First-principles data

At the PET-OMat-S (machine-learned potential) level, the (110) surface of Co4Ni (I4/m) (7.7 Å film) shows a specific surface energy of 2.71 J m⁻².
At the HISS level, a (0 1 0)-oriented surface of monoclinic Ag$_{4}$Al$_{3}$ (No. 8) (d$_{slab}$ = 5.9 Å) (remark: doubtful: it includes the strain energy of another functional's geometry) shows a specific surface energy of 0.99 J m⁻².
At the r2SCAN level, a (1 1 0)-oriented surface of tetragonal Ca$_{4}$Mg$_{5}$Sc (No. 123) (d$_{slab}$ = 5.4 Å) shows a specific surface energy of 0.66 J m⁻².
At the r2SCAN level, a (1 0 0)-oriented surface of tetragonal NbRuNiAl (No. 119) (d$_{slab}$ = 8.0 Å) shows a specific surface energy of 2.40 J m⁻².
At the r2SCAN+SOC level, a (11-20)-oriented surface of rhombohedral Ag$_{3}$Cu$_{4}$ (No. 166) (d$_{slab}$ = 6.8 Å) (remark: doubtful: it includes the strain energy of another functional's geometry) shows a specific surface energy of 1.20 J m⁻².
According to r2SCAN, the (101) surface of Rb2OsO4 (I-42m) (15.2 Å film) has a specific surface energy of 0.14 J m⁻².
According to PBEsol, a (1 0 1)-oriented surface of tetragonal VSn$_{2}$ (No. 140) (d$_{slab}$ = 10.3 Å) has a specific surface energy of 1.11 J m⁻².
At the PET-OMat-S (machine-learned potential) level, a (1 0 0)-oriented surface of tetragonal TiPdNiAu (No. 119) (d$_{slab}$ = 5.8 Å) shows a specific surface energy of 1.85 J m⁻².
According to r2SCAN, the (10-10) surface of Y3PBi2 (P-3m1) (7.3 Å film) (remark: doubtful: it includes the strain energy of another functional's geometry) has a specific surface energy of 1.32 J m⁻².
At the r2SCAN level, the (110) surface of Ba2PoMnO6 (Fm-3m) (11.6 Å film) (remark: not the ground state) shows a specific surface energy of 1.12 J m⁻².
According to HISS, a (1 1 0)-oriented surface of tetragonal Ir$_{2}$PdGa$_{3}$ (No. 123) (d$_{slab}$ = 8.2 Å) (remark: doubtful: it includes the strain energy of another functional's geometry) has a specific surface energy of 1.73 J m⁻².
According to MACE-MPA-0 (machine-learned potential), a (0 1 0)-oriented surface of monoclinic CoPdAu$_{2}$Sn$_{4}$ (No. 12) (d$_{slab}$ = 10.3 Å) has a specific surface energy of 0.79 J m⁻².